Computed values

We ran r²SCAN+rVV10 on the reaction Mo(MeCp)(CO)2(NO) → Mo(MeCp)(CO)(NO)* + CO (Mo(MeCp)(CO)2(NO) = dicarbonyl(methylcyclopentadienyl)(nitrosyl)molybdenum) at a full inhibitor layer of acetic acid (bound by AcOH + NH2* → C2H3O2* + NH3; 4.3 per nm²), less one molecule per cell, on a-Si3N4 with 4.3 NH2/nm² and 4.3 NH/nm² (simulation cell cross-section 1.16 nm²) (remark: one patch of a glass that a learned potential made; the slab has a lower form) and found that its Bader atomic charge of the N atom taking part in the reaction, at the transition state is -1.86 e, its Bader atomic charge of the Mo atom taking part in the reaction, at the transition state is 1.59 e and its Bader atomic charge of the C atom taking part in the reaction, at the transition state is 1.01 e.